Simulation summary

crystal  space group  theory  result
zircon-type O$_{4}$TmV  -  r2SCAN  hole effective mass in the ab plane 3.4 m₀; hole effective mass along [001] 6.7 m₀
C$_{12}$H$_{14}$O$_{10}$  P$\bar{1}$  r2SCAN+rVV10  formation enthalpy -0.6 eV per atom
LaSb$_{2}$ (lanthanum antimonide)  Cmce  r2SCAN+rVV10  5p orbital population per Sb atom (occupied states) 3.4; occupied Sb 5p band center relative to the Fermi level -2.17 eV
intermetallic TiNbMn$_{2}$  P4/mmm  r2SCAN  average Bader charge of Ti 1.20 e; average Bader charge of Nb 0.63 e; average Bader charge of Mn -0.91 e
intermetallic CoNi$_{9}$Ga$_{2}$  P4/mmm  r2SCAN  volume-normalised absorption cross-section of a small spherical particle in water over 400–700 nm 15 μm²/μm³; volume-normalised absorption cross-section of a small spherical particle in water over 700–1350 nm 3.0 μm²/μm³
intermetallic BaAg$_{2}$Ga  R$\bar{3}$m  r2SCAN  L* 83; CIELAB red-green coordinate a* -7; colour coordinate b* 24; chroma in the CIE L*a*b* colour space 25
GaLiPo$_{2}$  I$\bar{4}$2d  r2SCAN shifted to the HSE06 gap with spin–orbit coupling  long-wavelength index of refraction 3.18; high-frequency dielectric constant ε$_{∞}$ 10.1; n at 589 nm 3.18; static electronic birefringence 0.117; optical anisotropy Δn (589 nm) 0.089; energy at which direct absorption first reaches 1 per micrometre 0.77 eV
Rh6Be5As  Cmmm  r2SCAN  wavelength at the reflectance minimum 580 nm; reflectance at the dip minimum 45 %
intermetallic Ba$_{5}$ZnAl$_{5}$  P$\bar{6}$m2  r2SCAN  d ln μ/d ln V of the magnetic moment μ 0.16; bulk modulus B 27.1 GPa
Ag$_{3}$O$_{4}$Sb  P4$_{1}$22  HSE06  theoretical E$_{g}$ 1.1 eV
Ta2Mo2O11  R-3m  r2SCAN+rVV10 shifted to the HSE06 gap  ordinary refractive index at 589 nm 2.13; refractive index n$_{c}$ at 589 nm 2.15
Y$_{2}$ScGe$_{2}$ (yttrium scandium germanide)  P4/mbm  r2SCAN  total magnetic moment per atom 0.1 μ_B/atom